We ran rev-vdW-DF2 on the reaction Al(N(CH3)2)(C2H5)2* → Al(N(CH3)2)(C2H5)* + C2H5* on Al-terminated D023-ZrAl3(110) and found that its transition-state Al–C bond length for the bond being broken is 3.64 Å, its absolute value of the transition-state imaginary frequency, frozen slab is 88 cm⁻¹, its net Bader charge on the adsorbate in the activated complex is -1.29 e and its ZPE(TS) − ZPE(reactant state) is -0.04 eV.